Calculated properties

Formula  Symmetry  Case  Theory  WF [eV]
NbMo intermetallic  Cmmm  (010) surface plane, 18.4 Å thick  DFT-PBE  4.5